compound; system; functional; remark; energy of mixing from HfTiSe4 and ZrTiSe4 as such sheets [meV/atom]
ordered Hf0.25Zr0.25Ti0.5Se2; isolated sheet; SCAN; doubtful: it includes the strain energy of another functional's geometry; 0.269